With DFT (PBEsol), we obtain for CaYSe2 (calcium yttrium selenide) (#194) a ΔE_f of -1.89 eV per atom. With r2SCAN meta-GGA, we obtain for Na3OsS4 (I4/mmm) a ΔE_f of -0.56 eV per atom.